LaTe (space group P63/mmc)
functional: r2SCAN+rVV10
interband ε2 at 0.5 eV: 30
interband ε2 at 0.75 eV: 22
interband ε2 at 1 eV: 15
interband ε2 at 1.25 eV: 10
interband ε2 at 1.5 eV: 4.0
interband ε2 at 2 eV: 2.7

Ca2InSbAs (space group P21/m)
functional: r2SCAN+rVV10
average Bader volume per Ca atom: 15.1 Å^3
average Bader volume per In atom: 25.1 Å^3
average Bader volume per Sb atom: 40.0 Å^3
average Bader volume per As atom: 40.8 Å^3

triclinic NiAsO3 (space group P1)
functional: HSE
theoretical smallest direct gap: 4.37 eV

BaMgP2O7 (space group P21/c)
functional: r2SCAN shifted to the HSE06 gap
refractive index in the long-wavelength limit: 1.61
electronic contribution to the dielectric constant: 2.60
real part of the complex refractive index at 589 nm: 1.62
long-wavelength birefringence: 0.014
Δn(589 nm): 0.015
Abbe's number: 80

trigonal Ca2K2Si2O7 (space group P-31m)
functional: r²SCAN
electron DOS effective mass: 0.45 m0
NC (300 K): 7.5e+18 per cm³
gap to the next-higher conduction band: 1.29 eV
effective hole mass: 4.6 m0
effective hole mass for density of states calculations: 9.9 m0
effective density of states at the valence band edge at 300 K: 7.8e+20 per cm³

tetragonal CoMnCr2 (space group P4mm)
functional: r²SCAN
interband ε2 at 3 eV: 28
interband ε2 at 5 eV: 8.7

Ba2Au3Al4Sn (space group P-4m2)
functional: r²SCAN
real permittivity ε′ at 633 nm: -5.4
imaginary part of the dielectric function at 633 nm: 17

orthorhombic Hg2BiCsS4 (space group I222)
functional: r2SCAN+rVV10
theoretical SOC-corrected minimum direct gap: 1.35 eV

hexagonal Ni4CeB (space group P6/mmm)
functional: r²SCAN
Drude plasma frequency: 2.40 eV
rms Fermi velocity ⟨v_F²⟩^(1/2): 1.86 ×10⁵ m/s
bulk resistivity × electron mean free path: 18.1 ×10⁻¹⁶ Ω m²
lowest Drude plasma frequency: 1.88 eV
maximum plasma frequency: 3.18 eV
resistivity scaling figure of merit ρλ for the best axis: 11.6 ×10⁻¹⁶ Ω m²

orthorhombic NiSrN (space group Pnma)
functional: r²SCAN
Sr 4d partial density of states at the Fermi level per eV per Sr atom: 0.018
Ni 3d partial density of states at the Fermi level per eV per Ni atom: 0.11
N 2p partial density of states at the Fermi level per eV per N atom: 0.061

orthorhombic HgPb2BaF8 (space group Pmmm)
functional: r²SCAN
hole effective mass along the b axis: 2.8 m0
effective hole mass along the crystallographic c axis: 4.1 m0
hole effective mass along the a axis: 5.8 m0

Ta4CoSi (space group I422)
functional: r²SCAN
nearest-neighbour Co–Si distance: 2.49 Å
nearest-neighbour Ta–Co distance: 2.62 Å

tetragonal AlNi9Ti2 (space group P4/mmm)
functional: r²SCAN
interband ε2 at 3 eV: 19
interband ε2 at 5 eV: 7.5

orthorhombic FeMo3 (space group Cmmm)
functional: r²SCAN
absorption cross section per unit volume of a small sphere in water from 400 to 700 nm: 9.6 μm²/μm³
absorption cross section per unit volume of a small sphere in water from 700 to 1350 nm: 3.5 μm²/μm³

monoclinic Al12Mg16F (space group Cm)
functional: r²SCAN
Al 3p partial density of states at the Fermi level per eV per Al atom: 0.30
F 2p partial density of states at the Fermi level per eV per F atom: 0.030

HgAlTeI (space group P3m1)
functional: r2SCAN+rVV10
energy above the convex hull: 82 meV atom⁻¹
E_coh per atom: 2.52 eV atom⁻¹
volumetric mass density: 5.65 g/cm^3
E_form (SOC): -0.372 eV atom⁻¹

tetragonal Ga5Cu3La2 (space group P-4m2)
functional: r²SCAN
volume per atom: 18.9 A^3/atom

cubic AlTi3O (space group Pm-3m)
functional: r²SCAN
real permittivity ε′ at 633 nm: 9.1
imaginary part of the dielectric function at 633 nm: 22

YScNi2 (space group Amm2)
functional: r²SCAN
Drude plasma frequency: 4.05 eV
rms Fermi velocity ⟨v_F²⟩^(1/2): 3.95 ×10⁵ m/s
bulk resistivity × electron mean free path: 12.4 ×10⁻¹⁶ Ω m²
lowest Drude plasma frequency: 2.92 eV
maximum plasma frequency: 4.80 eV
resistivity scaling figure of merit ρλ for the best axis: 9.36 ×10⁻¹⁶ Ω m²

tetragonal InSb4F13 (space group I-4)
functional: r²SCAN
electron DOS effective mass: 1.4 m0
NC (300 K): 4.2e+19 per cm³
gap to the next-higher conduction band: 0.32 eV
effective hole mass: 15 m0
effective hole mass for density of states calculations: 11 m0
effective density of states at the valence band edge at 300 K: 9.4e+20 per cm³

monoclinic ReRb3Cs2O6 (space group C2/m)
functional: r²SCAN
me*: 0.95 m0

monoclinic PbRuP2O8 (space group C2/m)
functional: r²SCAN
effective electron mass m*e (∥ [101]): 4.7 m0
me* (5° from [10−1]): 5.5 m0
me*[010]: 11 m0

rhombohedral Nb3HfCa4N8 (space group R-3m)
functional: r²SCAN
absorption cross section per unit volume of a small sphere in water from 400 to 700 nm: 9.1 μm²/μm³
absorption cross section per unit volume of a small sphere in water from 700 to 1350 nm: 22 μm²/μm³

K4Pa3Si4O17 (space group C2/m)
functional: r²SCAN
formation energy per atom: -3.15 eV atom⁻¹